## rutile TiO2 in P42/mnm, Os on Ti's site, charge +2, spin 1, about C2h symmetry, nucleus: Ti with 6 O at 1.84 to 2.09 Å, 3.05 Å from the atom with the most spin, mean of 2 alike
hybrid DFT (HSE06) results
remark: hardly checked against measurements for such a metal
isotropic part of the ⁴⁷Ti hyperfine tensor: -5.73 MHz
dipolar hyperfine constant T for ⁴⁷Ti (A∥ = a_iso + 2T): -0.68 MHz